DFT results

Sc2ZrNi3 [Cmmm] by r2SCAN meta-GGA -> incompressibility 121 GPa
IrNi3Sc2Si4 [P-4m2] by r2SCAN meta-GGA -> incompressibility 174 GPa
SrNb4O6 [P4/mmm] by r2SCAN meta-GGA -> incompressibility 207 GPa
Pt6TiMg5 [Immm] by r2SCAN meta-GGA -> incompressibility 146 GPa
LaAsO3 [P21/m] by r2SCAN meta-GGA -> incompressibility 107 GPa
Ba4Sr3Ca4 [C2/m] by r2SCAN meta-GGA -> incompressibility 11 GPa
ZrHf3CN3 [Pm-3m] by r2SCAN meta-GGA -> incompressibility 270 GPa
AcCl3 [P63/m] by r2SCAN+rVV10 -> incompressibility 32 GPa
NbAg3Te4 [P-43m] by r2SCAN+rVV10 -> incompressibility 23 GPa
Ni2Fe3SnP6O24 [R3] by r2SCAN+U -> incompressibility 130 GPa
Er3Ni13B2 [P6/mmm] by r2SCAN meta-GGA -> incompressibility 176 GPa
Ir5RuB4 [C2/m] by r2SCAN meta-GGA -> incompressibility 314 GPa
Au3PtY4 [Pmm2] by r2SCAN meta-GGA -> incompressibility 94 GPa
Sr16V12O39 [P1] by r2SCAN+U -> incompressibility 147 GPa
BeZnSe2 [Pmc21] by r2SCAN meta-GGA -> incompressibility 72 GPa
Dy4NiGa12 [Im-3m] by r2SCAN meta-GGA -> incompressibility 87 GPa
AuAgSb [F-43m] by r2SCAN meta-GGA -> incompressibility 89 GPa
Y4PtGa12 [Im-3m] by r2SCAN meta-GGA -> incompressibility 88 GPa
BaAs [Immm] by r2SCAN+rVV10 -> incompressibility 34 GPa
CdYbGe [P-62m] by r2SCAN meta-GGA -> incompressibility 63 GPa
Sn2Mn3S2 [R-3m] by r2SCAN meta-GGA -> incompressibility 46 GPa
Ca2Sr13 [P-1] by r2SCAN meta-GGA -> incompressibility 12 GPa
YCaS2 [P4/mmm] by r2SCAN meta-GGA -> incompressibility 81 GPa
ScPd5Sb [P4/mmm] by r2SCAN meta-GGA -> incompressibility 148 GPa